DFT results

Formula  Space group  System  Method  Remark  Result
TiSi(210) surface reaction CHNH* → CNH* + H* (Si-terminated slab, cell edges b < c < a)  -  -  RPBE//rev-vdW-DF2  not checked against measurements  reaction energy (each species adsorbed separately) 0.55 eV
a-SiO2 with a surface Si-CH3 concentration of 4.1 × 10¹⁴ cm⁻²  -  etch step (*O)2Si(CH3)2 + HF(g) → (*O)2SiF(CH3) + CH4(g) (HF replacing CH3), at the Si that starts bonded to O at 1.64, O at 1.65, C at 1.84 and C at 1.85 Å, whose 1.84 Å bond breaks, 1.45 nm² cell  r²SCAN+rVV10  one patch of a glass that a learned potential made; one site of one small amorphous model  zero-point correction to the activation barrier (from the adsorbed state) -0.06 eV; zero-point correction to the transition-state energy (relative to the separated reactants) 0.01 eV; zero-point correction to the adsorption energy before reaction 0.06 eV
alpha-ThSi2-type LaGe2  -  r2SCAN structure  HSE06 + Boltzmann transport with a constant relaxation time  the same calculation in r2SCAN missed its lab check on Hall coefficients for a constant mean free path  ordinary weak-field Hall coefficient at 295 K (negative if electron-like) (field along a) -2.65 ×10⁻¹⁰ m³/C; ordinary weak-field Hall coefficient at 295 K (negative if electron-like) (field along c) -9.53 ×10⁻¹⁰ m³/C; ordinary weak-field Hall coefficient at 295 K (negative if electron-like) (averaged over directions) -4.94 ×10⁻¹⁰ m³/C
Si2N2O  Cmc21  C on N's site next to C on N's site, charge +1, spin 1/2, about C1 symmetry, nucleus: O with 2 Si at 1.59 to 1.63 Å, 2.77 Å from the atom with the most spin  DD-PBE0 on HSE06 geometries  this charge is never the stable one  isotropic ¹⁷O hyperfine coupling a -27.3 MHz; axial ¹⁷O hyperfine coupling b (A∥ = a + 2b) -3.70 MHz; quadrupole coupling eQVzz/h of ¹⁷O -4.92 MHz; net spin on the atom (in its Voronoi cell) 0.026 electrons
the gas-phase reaction Hf(OMe)4(thf) → Hf(OMe)4 + THF  -  thf: tetrahydrofuran  r²SCAN-D4//PBE0-D3(BJ)  not checked against measurements  bond dissociation enthalpy at 298 K 52.7 kJ/mol
polar orthorhombic (Pca21) Hf0.75Zr0.25O2 with Sr on 6.25% of the cation sites and compensating vacancies on 3.12% of the O sites  -  stress-free, one quasi-random Hf23Zr7Sr2O62 cell  r²SCAN+rVV10  -  mean Bader charge of Sr 1.59 e; mean Bader charge of Hf 2.72 e; mean Bader charge of Zr 2.67 e; mean Bader charge of O -1.36 e
LaF3(0001) facet  -  reaction La* + 3 F* + N2H4(g) → La vacancy + LaF3(N2H4)(g) at a top La atom (originally bonded to 9 F), 1.33 nm² cell  ωB97M-V//r²SCAN+rVV10  not checked against measurements  overall reaction energy per atom removed 5.40 eV
Y,Ce-codoped polar orthorhombic (Pca2_1) HfO2 with Y on 6.25% and Ce on 3.12% of the cation sites and compensating vacancies on 1.56% of the O sites  -  stress-free, one quasi-random Hf29Y2CeO63 cell  r²SCAN+rVV10  -  lattice constant a 5.251 Å; lattice constant b 5.046 Å; lattice constant c 5.084 Å
gas-phase reaction Mg(MeCp)2 → Mg(MeCp) + MeCp  -  -  PBE0-D3(BJ)  not checked against measurements  bond dissociation enthalpy at 298 K 316.2 kJ/mol; reaction entropy at 298 K and 1 bar 193 J/(mol K)
Ga–O bond cleavage in Ga(OH)F(H2O)-OGa(OH)2(H2O) (a cluster model of Ga2O3) by F⁻ in aqueous solution  -  3 further explicit waters, etchant at 1 mol/L, a path on which the metal first binds the new group  ωB97M-V/SMD//B3LYP-D4  this method missed its lab check; includes the metal's uptake of water; the metal may hold too few waters; forms with a further bridge, which can be much lower, were left out  electronic energy of the reactant complex relative to the separated reactants -89.4 kJ/mol; electronic energy of the first transition state relative to the separated reactants (Ga-F forms and H transfer) -76.6 kJ/mol; electronic energy of the intermediate relative to the separated reactants (with the bond whole and a new group other than water on the metal) -113.6 kJ/mol; electronic energy of the second transition state relative to the separated reactants (Ga-O breaks) -86.2 kJ/mol; electronic energy of the product complex relative to the separated reactants -99.2 kJ/mol
gas-phase dissociative ionization e⁻ + pyridazine → C4H3N2 (SMILES [c]1ccnnc1) + H⁺ + 2 e⁻  -  -  PBE0-D3(BJ)//ωB97X-D3(BJ)  -  thermochemical threshold energy at 0 K 18.24 eV
aqueous [ZnCl(H2O)5]⁺  -  octahedral, singlet  B3LYP-D4/C-PCM with 12 explicit outer waters  -  mean bond length from Zn to Cl 2.448 Å; mean bond length from Zn to water 2.166 Å; number of hydrogen bonds donated to the outer waters 10; number of hydrogen bonds accepted from the outer waters 7
reaction RhH(CO)4(g) → RhH(CO)3(g) + CO(g)  -  -  B2GP-PLYP-D3(BJ)//ωB97X-D3(BJ)  not checked against measurements  bond dissociation energy at 0 K 0.95 eV
gaseous TiCl4(OMe2)⁺  -  doublet, cation of: tetrachloro(dimethyl ether)titanium  ωB97X-D3(BJ)  -  Hirshfeld charge on the Ti atom 0.45 e; least positive Hirshfeld charge on one Cl atom -0.01 e; most positive Hirshfeld charge on one Cl atom 0.10 e; Hirshfeld charge on the dimethyl ether ligand 0.43 e; Hirshfeld spin population on the Ti atom 0.01; lowest Hirshfeld spin population on one Cl atom 0.00
1T-ZrS2 monolayer, free-standing, with one top-side S point vacancy and one V atom  -  where it lands from above  r²SCAN+rVV10  -  Bader charge of V 0.72 e; shortest V-S distance 2.35 Å; shortest V-Zr distance 3.08 Å
amorphous multicomponent oxide with In, Ga and Zn cations in a mole ratio of 2:1:2  -  In atom (neighbours O at 2.10, 2.12, 2.13, 2.20, 2.21 and 2.60 Å; nearest metal Ga at 2.92 Å; 4.95 Å from the defect) at an O vacancy (charge +1; the missing O was bonded to 1 In, 1 Ga and 1 Zn; nearest metals Ga at 1.9 Å, Zn at 2.1 Å, Zn at 2.6 Å, In at 3.0 Å and Ga at 3.7 Å)  r²SCAN  not checked against measurements; a learned potential made the glass; this method's Ga and In couplings were 30 to 70% too small in two measured radicals; the isotropic part lacks core polarization; this form is never the stable one in HSE06  isotropic ¹¹⁵In hyperfine coupling 104 MHz; principal ¹¹⁵In hyperfine value (smallest in size) 97.0 MHz; principal ¹¹⁵In hyperfine value (middle in size) 97.0 MHz; principal ¹¹⁵In hyperfine value (largest in size) 117 MHz
zincblende AlAs  -  Al vacancy, in its lowest form at each charge  DD-r²SCAN  the same atoms are lower as another defect; the spin is unsure; not checked against measurements  lowest principal value of the elastic dipole (positive if it expands the crystal) (charge +1, Fermi level at the valence band top) 1.2 eV; middle principal value of the elastic dipole (positive if it expands the crystal) (charge +1, Fermi level at the valence band top) 3.0 eV; highest principal value of the elastic dipole (positive if it expands the crystal) (charge +1, Fermi level at the valence band top) 3.0 eV
gas-phase reaction GeF4(NCMe) → GeF4 + MeCN  -  NCMe: acetonitrile  ωB97M(2)//PBE0-D3(BJ)  not checked against measurements  bond dissociation enthalpy at 298 K 26.0 kJ/mol
amorphous multicomponent oxide with In, Ga and Zn cations in a mole ratio of 5:1:3  -  O atom (bonded to 2 In and 2 Zn; 3.68 Å from the defect) at interstitial H (charge +1; as a hydroxyl; nearest metals Zn at 2.4 Å, In at 2.6 Å, Ga at 2.6 Å, In at 2.8 Å and In at 3.1 Å)  HSE06 on r²SCAN geometries  such values missed their lab check; a learned potential made the glass; the sign means little, as η is near 1  quadrupole coupling C_Q of ¹⁷O -1.74 MHz
gas-phase dissociative ionization e⁻ + Zr(OMe)4(CO) → Zr(OMe)4⁺ + CO + 2 e⁻  -  -  PBE0-D3(BJ)//ωB97X-D3(BJ)  not checked against measurements  thermochemical threshold energy at 0 K 8.93 eV
gaseous BiI  -  name: bismuth monoiodide  ωB97X-D3(BJ)  -  Bi-I distance 2.715 Å
breakdown of CCCCC already adsorbed on molybdenum (110) into CCC* and C2*  -  -  RPBE//rev-vdW-DF2  -  activation barrier from the adsorbed reactant 0.59 eV
wurtzite AlN alloyed with Mg and Ta at 25% and 12.5% of the cation sites, respectively  -  (0001) film at 0% biaxial strain, one quasi-random Al30Mg12Ta6N48 cell  r²SCAN+rVV10  not checked against measurements  static permittivity perpendicular to c (at fixed strain) 8.86; static permittivity along c (at fixed strain) 11.20
gaseous HiPr-amd  -  name: N,N'-diisopropylacetamidine  B2GP-PLYP-D3(BJ)//ωB97X-D3(BJ)  -  vertical ionization energy 8.02 eV; adiabatic ionization energy 7.61 eV
ZnGaInO4  P2/m  Se on the O site, Ga and Zn ordered in rows, charge +3, spin 1/2, on the O site with 1 Ga and 3 In at a mean 2.15 Å, about C1 symmetry, nucleus: Se with 1 O at 1.84 Å, 2 In at 2.50 to 2.89 Å and 1 Ga at 2.63 Å, part of the defect and with the most spin  PBEsol on HSE06 geometries  this charge is never the stable one; the isotropic part lacks core polarization; in a test radical the isotropic part was over 25% off the all-electron value  isotropic ⁷⁷Se hyperfine coupling a 696 MHz; axial ⁷⁷Se hyperfine coupling b (A∥ = a + 2b) 225 MHz
Ir adatom on free-standing single-layer 1H-MoS2 containing three empty S columns about one ring  -  -  RPBE on r²SCAN+rVV10 geometries  the same calculation in r2SCAN+rVV10 missed its lab check; may not be converged  energy relative to the free atom (at the transition state for passing through) -5.26 eV; energy relative to an adatom on the pristine sheet (at the transition state for passing through) -2.82 eV
Sr-substituted rutile TiO2 with interstitial hydrogen (16-f.u. supercell, 1 Sr_Ti, 2 H_i)  -  lowest arrangement found, stress-free, space group P1  r²SCAN+rVV10  not checked against measurements; the rutile cell can't hold a distortion that may lower it  share of O in the valence band edge 0.98; share of Ti in the conduction band edge 0.95; share of O in the conduction band edge 0.05
F⁺ fragment ion production via e⁻ + SF3 → SF2 + F⁺ + 2e⁻ in the gas phase  -  -  PBE0-D3(BJ)//ωB97X-D3(BJ)  not checked against measurements  thermochemical threshold energy at 0 K 20.03 eV
Cl at the Rh(111)/TiN(001) coincidence interface  -  most stable site, one solute atom per 1.00 nm², matched at 16:11 surface cells, rotated by 4.3°, TiN strained by 2.4% and -0.8%  r²SCAN  an idealized interface, with no sites tried inside the TiN  shortest Cl-Rh distance from the solute 2.45 Å; shortest Cl-Ti distance from the solute 2.48 Å; shortest Cl-N distance from the solute 2.85 Å; Bader charge of the Cl solute -0.56 e; Voronoi volume of the Cl solute 15.0 Å³
amorphous multicomponent oxide with In, Ga and Zn cations in a mole ratio of 2:1:1  -  Ga atom (bonded to 4 O; 3.61 Å from the defect) at interstitial H (charge +1; as a hydroxyl; nearest metals Ga at 2.4 Å, In at 2.7 Å, In at 2.8 Å, Ga at 2.9 Å and Zn at 3.0 Å)  r²SCAN  such values missed their lab check; a learned potential made the glass  quadrupole coupling C_Q of ⁷¹Ga -18.9 MHz; field-gradient asymmetry η 0.52
interstitial H in amorphous In-Zn oxide (In:Zn = 5:1)  -  174-atom sample no. 3  HSE06 (relaxed in HSE06)  a learned potential made the glass; the activation energy is too high, to judge by measurements; corrected for the glass's own relaxation  long-range migration barrier from the deepest site (charge +1) 1.22 eV
gas-phase reaction Ru(chd)(CO)2 + Si(OOH)(OSiH3)3 → RuH(OOSi(OSiH3)3)(chd)(CO)2  -  second reactant: a molecular model of a hydroperoxide; surface modeled: silica; chd: 1,3-cyclohexadiene  transition-state theory with Eckart tunneling on ωB97M-V//ωB97X-D3(BJ)  not checked against measurements  log10 of the rate constant in cm³ molecule⁻¹ s⁻¹ (100 °C, high-pressure limit) -23.5; log10 of the rate constant in cm³ molecule⁻¹ s⁻¹ (200 °C, high-pressure limit) -22.3; log10 of the rate constant in cm³ molecule⁻¹ s⁻¹ (300 °C, high-pressure limit) -21.5; log10 of the rate constant in cm³ molecule⁻¹ s⁻¹ (400 °C, high-pressure limit) -20.9